First-principles data

## PdSc16W15N48 (space group P1)
r2SCAN results
shear modulus: 71 GPa
Young's modulus: 189 GPa

## Zr5Hg3 (space group P4/mmm)
r2SCAN results
shear modulus: 34 GPa
Young's modulus: 92 GPa

## Sr8Ca18HgO27 (space group R-3m)
r2SCAN results
shear modulus: 68 GPa
Young's modulus: 170 GPa

## rock-salt calcia (space group Fm-3m)
r2SCAN results
shear modulus: 82 GPa
Young's modulus: 200 GPa
measured: shear modulus 76.1 GPa (lime, ultrasonic), Young's modulus 181 GPa (polycrystal, 273 K)

## Y6GaTe3Se2 (space group C2/m)
r²SCAN+rVV10 results
shear modulus: 42 GPa
Young's modulus: 105 GPa

## In4Sn3O12 (space group P-1)
r2SCAN results
shear modulus: 69 GPa
Young's modulus: 185 GPa

## PtGaO4 (space group I41md)
r2SCAN results
shear modulus: 91 GPa
Young's modulus: 242 GPa

## Sm16IrZn7Sb32 (space group I-42m)
r²SCAN+rVV10 results
shear modulus: 37 GPa
Young's modulus: 93 GPa

## YNi2Si (space group Pnma)
PBEsol results
shear modulus: 60 GPa
Young's modulus: 158 GPa

## dhcp lanthanum metal
r²SCAN+rVV10 results
shear modulus: 13 GPa
Young's modulus: 34 GPa
measured: shear modulus 14.9 GPa (dhcp), Young's modulus 36.6 GPa (dhcp, 300 K)

## La7Pd3 (space group P63mc)
r2SCAN results
shear modulus: 11 GPa
Young's modulus: 32 GPa

## theta-TaN (space group P-6m2)
r2SCAN results
shear modulus: 258 GPa
Young's modulus: 625 GPa
measured: TaN (hcp): Young's modulus 575.6 GPa

## Sc4FeAl3 (space group Im-3m)
r2SCAN results
shear modulus: 55 GPa
Young's modulus: 134 GPa

## Cs3Ca2I2Cl5 (space group I4/mmm)
r2SCAN results
shear modulus: 9 GPa
Young's modulus: 24 GPa

## La4O4S3 (space group Amm2)
r²SCAN+rVV10 results
shear modulus: 38 GPa
Young's modulus: 101 GPa

## LuMnSn2 (space group P21/m)
r2SCAN results
shear modulus: 23 GPa
Young's modulus: 62 GPa